According to PBEsol, Al substituting for Si (next to 4 C) in Ge2SiC (P3m1) (1 in 8) has a substitution energy E_sub of -1.1 eV.